When a substitutional N impurity at the O site in magnesium gold hafnium oxide (MgAu2HfO4) (P2/m) is calculated with the study of a defect (r2SCAN, against HSE06's band edges), the defect's formation energy in mid-gap, under the growth that favours it is 3.59 eV.
We ran r2SCAN+rVV10 on Bi3SbS6 (P21/m) and found that its shear modulus is 10 GPa and its Young's modulus is 27 GPa.
We ran r2SCAN meta-GGA on Zr15V2W31O128 (R3) and found that its net magnetic moment is 0.00 μB/atom.
When N on O's site in rock-salt ZnO (Fm-3m) is calculated with the study of a defect (r2SCAN, along one configuration coordinate), the defect's Huang-Rhys factor is 11.3 and the room-temperature width of the acceptor's emission band is 0.40 eV.
We ran r2SCAN+rVV10 on the CaH3IO6 (02-21) surface (R3) and found that its surface energy is 0.62 J/m2.
We ran r2SCAN meta-GGA on the (001) facet of titanium tungsten nitride (TiWN3) (Cmcm) and found that its work function is 4.32 eV.
We ran HSE06 hybrid DFT on Ba11SrLu23AgO48 (P1) and found that its calculated band gap is 1.78 eV.
We ran r2SCAN+rVV10 on Ga4GeSb2Se (I-42m) and found that its formation energy is -0.25 eV/atom.